Formula & Space group & Method & net spin moment [μ_B/atom] \\
\hline
monoclinic CoCu7 & P2/m & PBEsol & 0.2 \\